aqueous oxidation of the Si-Si bond of Si(SiH3)(PH2)(OH)-SiH3 (a cluster model of silicon with phosphorus) by peracetic acid, 3 further explicit waters, etchant at 1 mol/L, multistep oxidation by ωB97M-V/SMD//B3LYP-D4 (remark: this method missed its lab check) → Gibbs energy of the reactant complex relative to the separated reactants (25 °C) 21.3 kJ/mol, Gibbs energy of the first transition state relative to the separated reactants (Si-O forms and H transfer, 25 °C) 76.7 kJ/mol, Gibbs energy of the intermediate relative to the separated reactants (adduct, 25 °C) 70.2 kJ/mol, Gibbs energy of the second transition state relative to the separated reactants (Si-O forms, Si-Si breaks and O-O breaks, 25 °C) 88.5 kJ/mol, Gibbs energy of the product complex relative to the separated reactants (25 °C) -509.6 kJ/mol
aqueous oxidation of the Si-H bond of SiH-H on an edge of a ten-atom cage cut from silicon and capped with H, as on a (100) face (a cluster model of silicon) by peracetic acid, 3 further explicit waters, etchant at 1 mol/L, multistep oxidation by LC-ωPBE-D3(BJ)/SMD//B3LYP-D4 (remark: this method missed its lab check) → Gibbs energy of the reactant complex relative to the separated reactants (25 °C) 18.4 kJ/mol, Gibbs energy of the intermediate relative to the separated reactants (adduct, 25 °C) 97.2 kJ/mol, Gibbs energy of the second transition state relative to the separated reactants (H-O forms, Si-H breaks, O-O breaks and H transfer, 25 °C) 155.3 kJ/mol, Gibbs energy of the product complex relative to the separated reactants (25 °C) -394.4 kJ/mol